DFT results

beta-KBiP2Se6; r2SCAN+rVV10; frequency of the lowest-lying optic mode at the zone centre 25 cm^-1; highest Γ-point phonon frequency including LO–TO splitting 523 cm^-1; average frequency of the IR-active modes 41 cm^-1
BaGa2Se4 (#66); r2SCAN; magnetic moment 0.00 μB per atom
Pt2TiS6 (#164); r2SCAN+rVV10; cell volume per atom 19.2 Å³/atom
SrPt2Ge2 (#129); r2SCAN; spectral width of the hyperbolic region 0.00 eV; CIE 1976 a,b chroma 13; L* value 82; CIELAB red–green component 1; CIE 1976 colour parameter b* 13; minimum plasma energy over polarizations 2.83 eV
Pt3Ga2Al3Si (Imm2); r2SCAN; minimum plasma energy over polarizations 6.47 eV; flat-surface absorptance averaged over the solar spectrum 21 %; quasi-static Q_LSPR (−ε1/ε2) at 532 nm 2.44; R at 532 nm 78 %; light transmittance τv of a layer of thickness 10 nm under daylight illumination 60 %; variation of reflectance R with polarisation at 532 nm 3 points
Au5Cd (#65); r2SCAN; cell volume per atom 17.9 Å³/atom
Ba(N3)2 (#166); HSE06; calculated band-gap energy 5.06 eV
YCr2Se4 (#12); HSE06; D_calc 5.14 g/cm³
NaSb (#123), wavelength: 288, thickness: 10; r2SCAN, from the optical spectrum; Drude plasma frequency 7.59 eV
Li4SrPt (#191); r2SCAN; D_calc 4.21 g/cm³; signed distance to the hull of all other phases (positive above) 90 meV atom⁻¹; E_coh per atom 2.55 eV atom⁻¹; N(EF) 0.36 per eV per atom
TaSeS3 (#2); r2SCAN+rVV10; D_calc 5.29 g/cm³; signed distance to the hull of all other phases (positive above) 114 meV atom⁻¹; E_coh per atom 4.71 eV atom⁻¹
CrB-type ThRh; r2SCAN; D_calc 11.99 g/cm³; signed distance to the hull of all other phases (positive above) -131 meV atom⁻¹; E_coh per atom 6.69 eV atom⁻¹; N(EF) 0.58 per eV per atom
Ti3Pd8In5 (#221); r2SCAN; spectral width of the hyperbolic region 0.00 eV; CIE 1976 a,b chroma 8; L* value 77; CIELAB red–green component -3; CIE 1976 colour parameter b* 7; minimum plasma energy over polarizations 4.06 eV
KScOF2 (P4/mmm); Slack's formula on r2SCAN's elastic constants; Slack-model lattice thermal conductivity κL at 300 K 21.9 W/(m K)
Co2CrO6 (C2/m); r2SCAN; magnetic moment 0.00 μB per atom
pyrite-type OsTe2; a learned potential, quasi-harmonic to first order, on a structure that the potential relaxed and DFT didn't; thermal expansion coefficient along the c axis at 300 K from a machine-learned potential 6.1 10⁻⁶/K